Calculated properties

Q: What does DLPNO-CCSD(T)/CBS//B3LYP-D4 plus ωB97M-V/SMD solvation give for the aqueous cleavage of the Si-O bond of Si(SiH3)3-OH (a cluster model of silicon) by F⁻ (3 additional explicit water molecules, 1 M etchant, associative mechanism) (remark: this method missed its lab check; in ωB97M-V/SMD it lies below a neighboring minimum, so is no barrier from that side)?
A: The ΔG‡ of TS2 (Si–O scission with 2 H transfers, 25 °C) measured from the separated reactants is 92.9 kJ/mol.

Q: What does ωB97M-V/SMD//B3LYP-D4 give for OH⁻-mediated Si–N bond breaking in the SiF$_3$-N(SiH$_3$)$_2$ cluster model of silicon nitride in water (6 additional explicit water molecules, 1 M etchant, associative mechanism) (remark: this method missed its lab check; in ωB97M-V/SMD it lies below a neighboring minimum, so is no barrier from that side)?
A: The Gibbs free energy of TS2 (Si–O bond formation) relative to the separated reactants at 25 °C is -42.0 kJ/mol and the Gibbs free energy change at 25 °C on going from the separated reactants to transition state 4 (breaking of the Si-N bond) is -66.5 kJ/mol.

Q: What does LC-ωPBE-D3(BJ)/SMD//B3LYP-D4 give for aqueous Si–N bond cleavage in Si(NHSiH$_3$)$_2$(NH$_2$)-NH$_2$ (Si3N4 cluster model) by H2O with the assistance of NH$_3$ (3 additional explicit water molecules, 1 M etchant, associative mechanism) (remark: this method missed its lab check; in ωB97M-V/SMD it lies below a neighboring minimum, so is no barrier from that side)?
A: The free energy of the second transition state (2 hydrogen transfers) with respect to the isolated reactants at 25 °C is 61.1 kJ/mol and the ΔG(separated reactants → Si-N cleavage TS3) at 25 °C is 9.9 kJ/mol.

Task: estimate the LC-ωPBE-D3(BJ)/SMD//B3LYP-D4 result for the aqueous cleavage of the Si-Ge bond of SiH-Ge at a corner of a ten-atom cage cut from silicon and capped with H, as on a (111) face, with Si elsewhere (a cluster model of SiGe) by HF2⁻ (3 additional explicit water molecules, 1 M etchant, associative mechanism) (remark: this method missed its lab check; no saddle was found, so a constrained structure stands in for it).
Answer: Gibbs free energy of TS2 (Si–Ge bond cleavage) relative to the separated reactants at 25 °C 118.5 kJ/mol